Simulation summary

We ran DFT (r2SCAN) on the (100) surface of AuAg2SiSe4 (space group I-42m) (14.4 Å film) and found that its work function is 5.90 eV.

We ran hybrid DFT (HSE06) on CsAlTe2 (space group C2/c) and found that its theoretical minimum direct band gap is 3.103 eV and its mh* (harmonic average over directions) is 0.963 m_e.

We ran hybrid DFT (HSE06) on a (110) slab of Ag1 Au1 Sc1 Y1 (space group F-43m, cubic) (7.4 Å thin film) and found that its density of states N(E) averaged over approximately EF ± 0.2 eV is 0.698 states/eV per atom.

We ran r2SCAN+D3(BJ)-ATM on a Bi-on-Se substitution in Ag2 Be1 Se4 Sn1 (space group I-4, tetragonal) (1 in every 16 substituted) and found that its total spin magnetic moment of the cell is 1 μ_B and its maximum site-projected spin moment is 0.208 μ_B.